First-principles data

- ScNbSi$_2$O$_8$ (I$\bar{4}$m2, #119), free holes: HSE06 + SOC Seebeck coefficient at 600 K and a carrier concentration of 1e+18 cm⁻³ 739 μV/K, Seebeck coefficient at 600 K and a carrier concentration of 1e+19 cm⁻³ 541 μV/K, Seebeck coefficient at 600 K and a carrier concentration of 1e+20 cm⁻³ 346 μV/K, Seebeck coefficient at 600 K and a carrier concentration of 1e+21 cm⁻³ 173 μV/K